Computed values

zircon-type hafnium silicate, vacant hafnium site, charge -2, atom: O with 1 O at 1.49 Å and 1 Si at 1.70 Å, 1.9 Å from the defect by r²SCAN → ground-state q_Bader(O) -0.78 e, shift in the QTAIM atomic charge of O from its value in the defect-free crystal 0.70 e